## AgAlSeS (I212121)
DFT (PBEsol) results
highest phonon frequency at q = 0 for the cell used in the calculation: 420.4 1/cm
AgAlSe2–AgAlS2 mixing energy (I-42d endmembers as reference): 5.188 meV per atom

## AgPdGa (P-6m2)
DFT (PBEsol) results
ρ × λ (directional average): 9.390 10⁻¹⁶ Ω m²
in-plane ρλ product: 8.461 10⁻¹⁶ Ω m²
ρλ product along [001]: 12.04 10⁻¹⁶ Ω m²
Poisson's ratio (Voigt–Reuss–Hill average): 0.359
polycrystalline longitudinal sound velocity: 4.352 km/s
polycrystalline transverse sound velocity: 2.040 km/s

## TiRhCo2 (I4/mmm), at 4.5 GPa
MACE-MPA-0 (machine-learned potential) results
frequency of the lowest Γ-point optical mode (negative values denote imaginary frequencies): 144.4 1/cm

## Mg2Cd2TeS3 (Pm, #6)
hybrid DFT (HSE06) results
calculated band gap: 2.0 eV